First-principles data

r2SCAN+rVV10 gives one He atom in amorphous ZrSiO4 (at one cell's bottleneck, in a ring of 5 Zr, 4 Si and 9 O atoms, centred 2.05 Å from the nearest atom of the undisturbed glass, closest contact He to O 2.22 Å, at the transition state) (remark: a learned potential made the glass) a harmonic wavenumber of the guest with the glass held still (highest mode) of 580 cm-1 and a harmonic wavenumber of the guest with the glass held still (2nd highest mode) of 320 cm-1.
r2SCAN+rVV10 predicts that one NH3 molecule in amorphous SiO2 with one OH group to six Si (modelled as Si36O75H6) (at one cell's bottleneck, centred 0.6 Å from the nearest atom of the undisturbed glass, closest contact H to O 2.01 Å, at the transition state) (remark: the glass is a bond-switching model; what the saddle joins is unconfirmed; the barrier is only a lower bound for its path; a lower path may be missing) has a harmonic wavenumber of the guest with the glass held still (7th highest mode) of 770 cm-1, a harmonic wavenumber of the guest with the glass held still (8th highest mode) of 720 cm-1, a harmonic wavenumber of the guest with the glass held still (9th highest mode) of 400 cm-1, a harmonic wavenumber of the guest with the glass held still (10th highest mode) of 330 cm-1 and a harmonic wavenumber of the guest with the glass held still (11th highest mode) of 300 cm-1.
r2SCAN+rVV10 predicts that one NH3 molecule in glassy SiO2 (TS geometry at one supercell's bottleneck, ringed by 10 Si and 10 O atoms and centred 2.48 Å from the nearest atom of the empty host, with a closest H–O contact of 2.11 Å) (remark: a learned potential made the glass; a lower path may be missing) has a harmonic wavenumber of the guest with the glass held still (7th highest mode) of 470 cm-1, a harmonic wavenumber of the guest with the glass held still (8th highest mode) of 430 cm-1, a harmonic wavenumber of the guest with the glass held still (9th highest mode) of 330 cm-1, a harmonic wavenumber of the guest with the glass held still (10th highest mode) of 190 cm-1 and a harmonic wavenumber of the guest with the glass held still (11th highest mode) of 180 cm-1.
r2SCAN+rVV10 gives one CH4 molecule in a-SiN:H with 20 at.% H (Si44N62H26 model) (static, min.-energy site, 1 cell, d(center–nearest atom) = 2.72 Å in pristine glass, min. contact d(H···H) = 2.21 Å) (remark: the glass is a bond-switching model) a harmonic wavenumber of the guest with the glass held still (7th highest mode) of 1320 cm-1, a harmonic wavenumber of the guest with the glass held still (8th highest mode) of 1320 cm-1, a harmonic wavenumber of the guest with the glass held still (9th highest mode) of 1290 cm-1, a harmonic wavenumber of the guest with the glass held still (10th highest mode) of 240 cm-1, a harmonic wavenumber of the guest with the glass held still (11th highest mode) of 140 cm-1 and a harmonic wavenumber of the guest with the glass held still (12th highest mode) of 110 cm-1.
r2SCAN+rVV10 predicts that one He atom in PSG with a 1:8 P:Si atomic ratio (modeled as Si32P4O74) (saddle-point configuration at one model cell's migration bottleneck, inside a ring containing 9 Si, 1 P and 10 O, centre 2.14 Å from the nearest atom of the guest-free glass, minimum guest–host distance 2.33 Å (He–O)) (remark: the glass is a bond-switching model) has a harmonic wavenumber of the guest with the glass held still (highest mode) of 460 cm-1 and a harmonic wavenumber of the guest with the glass held still (2nd highest mode) of 180 cm-1.
r2SCAN+rVV10 predicts that one Xe atom in amorphous Si4O5N2 (at one cell's bottleneck, in a ring of 6 Si, 3 N and 3 O atoms, centred 1.94 Å from the nearest atom of the undisturbed glass, closest contact Xe to Si 2.79 Å, at the transition state) (remark: a learned potential made the glass) has a harmonic wavenumber of the guest with the glass held still (highest mode) of 180 cm-1 and a harmonic wavenumber of the guest with the glass held still (2nd highest mode) of 170 cm-1.
r2SCAN+rVV10 gives one H2O molecule in glassy HfSiO4 (at the top of the barrier in one periodic cell's bottleneck, closest contact 1.70 Å between H of the gas and O of the glass, opening centred 1.37 Å from the nearest atom of the undisturbed structure) (remark: a learned potential made the glass; bonds of the glass change; for the intact gas, which may also react with the glass; the barrier is only a lower bound for its path) a harmonic wavenumber of the guest with the glass held still (highest mode) of 3470 cm-1, a harmonic wavenumber of the guest with the glass held still (2nd highest mode) of 3270 cm-1, a harmonic wavenumber of the guest with the glass held still (3rd highest mode) of 1580 cm-1, a harmonic wavenumber of the guest with the glass held still (4th highest mode) of 830 cm-1, a harmonic wavenumber of the guest with the glass held still (5th highest mode) of 710 cm-1 and a harmonic wavenumber of the guest with the glass held still (6th highest mode) of 620 cm-1.
r2SCAN+rVV10 gives one N2 molecule in hydrogen-free silicon oxycarbide glass with 9 atomic percent carbon (simulated as Si42C10O64) (saddle-point configuration at one model cell's migration bottleneck, inside a ring containing 10 Si, 1 C and 9 O, centre 2.35 Å from the nearest atom of the guest-free glass, minimum guest–host distance 2.56 Å (N–O)) (remark: the glass is a bond-switching model; for the intact gas, which may also react with the glass) a harmonic wavenumber of the guest with the glass held still (highest mode) of 2480 cm-1, a harmonic wavenumber of the guest with the glass held still (2nd highest mode) of 290 cm-1, a harmonic wavenumber of the guest with the glass held still (3rd highest mode) of 240 cm-1, a harmonic wavenumber of the guest with the glass held still (4th highest mode) of 140 cm-1 and a harmonic wavenumber of the guest with the glass held still (5th highest mode) of 120 cm-1.